Simulation summary

At the r2SCAN+rVV10 level, polar o-ZrO2 co-doped on the cation sublattice with Ba (6.25%) and Ta (12.5%) (fully relaxed at zero stress, one Zr26Ta4Ba2O64 special quasirandom structure, uniform switching path that exchanges the polar and spacer layers) shows a V_TS per cation of 34.86 Å³ and a calculated band gap (at the transition state) of 3.76 eV.

At the r2SCAN+rVV10 level, polar orthorhombic (Pca21) HfO2 with La on 6.25% of the cation sites and compensating vacancies on 1.56% of the O sites (-2% biaxially strained (111) film, disorder represented by a single Hf30La2O63 SQS, concerted polarization flip along the tetragonal pathway) shows a V_TS per cation of 33.58 Å³ and a calculated band gap (at the transition state) of 4.15 eV.

At the r2SCAN+rVV10 level, antipolar o-Hf0.5Zr0.5O2 (Pbca) with 6.25% of cation sites occupied by Al and 6.25% by Ta (coherent with the (001) plane of the polar phase at +2% biaxial strain, in its own most stable orientation, one SQS supercell (Hf14Zr14Al2Ta2O64)) shows a crystal volume per cation-sublattice site of 33.43 Å³ and an average biaxial film stress σ_f (compressive negative) of 7.8 GPa.

At the r2SCAN+rVV10 level, wurtzite AlN alloyed with Ca and Zr at 8.33% and 8.33% of the cation sites, respectively ((0001) film, equibiaxial strain 0%, one SQS realization (Al40Ca4Zr4N48), lowest unconstrained path found for polarization switching in 48 f.u.) shows a V_TS per cation of 22.59 Å³, an axial ratio c/a at the transition state of 1.582 and a calculated band gap (at the transition state) of 2.38 eV.

According to r2SCAN+rVV10, wurtzite ZnO alloyed with Na and In at 16.7% and 16.7% of the cation sites, respectively (fully relaxed, single Zn32Na8In8O48 SQS) has a crystal volume per cation-sublattice site of 25.49 Å³, a c/a axial ratio of 1.572 and a mean wurtzite internal parameter u of 0.3874.

According to r2SCAN+rVV10, polar orthorhombic (Pca21) ZrO2 with Sr on 3.12% of the cation sites and Nb on 6.25% of the cation sites (stress-free, one quasi-random Zr29Nb2SrO64 cell, uniform polarization reversal through the tetragonal structure) has a V_TS per cation of 34.22 Å³ and a calculated band gap (at the transition state) of 3.72 eV.

According to r2SCAN+rVV10, antipolar orthorhombic (Pbca) ZrO2 with N on 3.12% of the anion sites and compensating vacancies on 1.56% of the O sites (clamped to the polar phase's (111) plane at +2% biaxial strain, in its own lowest orientation, Zr32O61N2 cell) has a crystal volume per cation-sublattice site of 34.65 Å³ and an average biaxial film stress σ_f (compressive negative) of 7.5 GPa.

According to r2SCAN+rVV10, polar orthorhombic (Pca21) ZrO2 with Ga on 6.25% of the cation sites and compensating vacancies on 1.56% of the O sites ((001) film at -3% biaxial strain, one quasi-random Zr30Ga2O63 cell, uniform polarization reversal through the tetragonal structure) has a V_TS per cation of 32.38 Å³ and a calculated band gap (at the transition state) of 4.11 eV.

At the r2SCAN+rVV10 level, rock salt AlN with Zn on 25% of the cation sites and Mo on 8.33% of the cation sites (stress-free, one quasi-random Al32Zn12Mo4N48 cell) shows a crystal volume per cation-sublattice site of 17.82 Å³.

According to r2SCAN+rVV10, polar o-HfO2 co-doped on the cation sublattice with Al (12.5%) and W (6.25%) (fully relaxed, one Hf26Al4W2O64 SQS, uniform shift-across (SA) switching path through Pbcm, O passing through the cation planes) has a V_TS per cation of 31.56 Å³ and a calculated band gap (at the transition state) of 2.24 eV.

At the r2SCAN+rVV10 level, polar orthorhombic (Pca21) HfO2 with Er on 6.25% of the cation sites and compensating vacancies on 1.56% of the O sites (biaxially strained (0%) (001) film, single Hf30Er2O63 SQS, coherent polarization reversal by exchange of the polar and nonpolar spacer layers) (remark: 4f levels left out) shows a V_TS per cation of 33.46 Å³ and a calculated band gap (at the transition state) of 4.33 eV.

According to r2SCAN+rVV10, antipolar orthorhombic ZrO2 (Pbca) with 6.25% of the cations replaced by La and 3.12% of the anions by Cl (fully relaxed, single Zr30La2O62Cl2 SQS) has a crystal volume per cation-sublattice site of 34.95 Å³.

According to r2SCAN+rVV10, antipolar o-ZrO2 (Pbca) with 3.12% of cation sites occupied by Mg and 6.25% by Ta (fully relaxed, single Zr29Ta2MgO64 SQS) has a crystal volume per cation-sublattice site of 33.36 Å³.

According to r2SCAN+rVV10, the antipolar Pbca phase of Hf0.5Zr0.5O2 with Gd substituted on 12.5% of the cation sites and 3.12% of the O sites vacant for charge compensation (coherent with the (001) plane of the polar phase at 0% biaxial strain, in its own most stable orientation, one SQS supercell (Hf14Zr14Gd4O62)) has a crystal volume per cation-sublattice site of 34.36 Å³ and an average biaxial film stress σ_f (compressive negative) of 0.6 GPa.

At the r2SCAN+rVV10 level, tetragonal (P42/nmc) HfO2 with Ca on 3.12% of the cation sites and Ta on 6.25% of the cation sites (stress-free, one quasi-random Hf29Ta2CaO64 cell) (remark: the tetragonal cell is distorted, and is tetragonal only on average) shows a crystal volume per cation-sublattice site of 33.10 Å³.

At the r2SCAN+rVV10 level, rock salt Al0.75Sc0.25N with Mg on 2.08% of the cation sites and Si on 2.08% of the cation sites (stress-free, one quasi-random Al34Sc12SiMgN48 cell) shows a crystal volume per cation-sublattice site of 18.14 Å³.

According to r2SCAN+rVV10, HfO2 (Pca2₁) doped with Sn at 6.25% of the cation sublattice (coherent with the (111) plane of the polar phase at 0% biaxial strain, in its own most stable orientation, one SQS supercell (Hf30Sn2O64)) has a crystal volume per cation-sublattice site of 33.10 Å³ and an average biaxial film stress σ_f (compressive negative) of -0.2 GPa.

At the r2SCAN+rVV10 level, polar o-phase HfO2 (Pca2_1) doped with Ca on 3.12% of cation sites, with 1.56% of the O sites vacant for charge compensation and a further 3.12% vacant uncompensated (fully relaxed, one Hf31CaO61 SQS, uniform shift-across (SA) switching path through Pbcm, O passing through the cation planes) shows a V_TS per cation of 32.13 Å³ and a calculated band gap (at the transition state) of 1.36 eV.

According to r2SCAN+rVV10, polar orthorhombic (Pca2_1) ZrO2, La on 6.25% of cation sites, Sc on 6.25% of cation sites, compensating O vacancies on 3.12% of O sites (zero stress, single Zr28La2Sc2O62 SQS, lowest-energy unconstrained switching path found, 32 f.u. reversed) (remark: a more distorted form of the stress-free polar phase is lower; the saddle is unconfirmed) has a V_TS per cation of 34.37 Å³ and a calculated band gap (at the transition state) of 3.98 eV.

At the r2SCAN+rVV10 level, AlN with dual cation substitution by Mg (8.33%) and Zr (8.33%) in the layered-hexagonal (h-BN-type) phase, layers held planar (epitaxial constraint: wurtzite-phase (0001), biaxial strain -2%, single quasirandom configuration, Al40Mg4Zr4N48) shows a crystal volume per cation-sublattice site of 19.37 Å³, a c/a axial ratio of 1.486 and an average biaxial film stress σ_f (compressive negative) of -42.4 GPa.

At the r2SCAN+rVV10 level, Zn-Sn codoped zincblende GaN with 25% and 25% of the cations replaced, respectively (fully relaxed, single Ga24Zn12Sn12N48 SQS) shows a crystal volume per cation-sublattice site of 24.69 Å³.

According to r2SCAN+rVV10, cubic rocksalt (B1) AlN with magnesium and tin substituting 25% and 25% of the cations, respectively (fully relaxed, single Al24Mg12Sn12N48 SQS) has a crystal volume per cation-sublattice site of 19.38 Å³.

At the r2SCAN+rVV10 level, polar o-HfO2 co-doped on the cation sublattice with Ba (6.25%) and Nb (12.5%) (fully relaxed at zero stress, one Hf26Nb4Ba2O64 special quasirandom structure, uniform switching path that exchanges the polar and spacer layers) shows a V_TS per cation of 36.13 Å³ and a calculated band gap (at the transition state) of 3.12 eV.

According to r2SCAN+rVV10, wurtzite AlN with Mg on 25% of the cation sites and Zr on 25% of the cation sites, with the dopants filling adjacent basal planes in turn (stress-free, Al24Mg12Zr12N48 cell, lowest unconstrained path found for polarization reversal in 48 formula units) has a V_TS per cation of 23.72 Å³, an axial ratio c/a at the transition state of 1.356 and a calculated band gap (at the transition state) of 2.67 eV.